First-principles data

Compound; Case; Functional; Remark; Stable charge with the Fermi level at the VBM of Al0.25Ga0.75N [e]; Stable charge with the Fermi level at the CBM of Al0.25Ga0.75N [e]
an N vacancy near the interface of Si3N4 on the polar faces of Al0.25Ga0.75N; 2.3 Å into the amorphous Si3N4 from interface 2, the N face, (000-1), of Al0.25Ga0.75N against Si3N4, at a site bonded to 3 Si; TASK; "one site in one model; shallow levels aren't counted; includes a wider rearrangement of the stack; the defect moves or rebonds away from this site"; 3; -1